Calculated properties

We ran LDA (VWN) on Rh2 Ti1 (space group Cmmm) (-0.5% biaxial strain in the (001) plane) and found that its mean density of states in a window of roughly ±0.2 eV centred on E<sub>F</sub> is 0.710 states/eV per atom.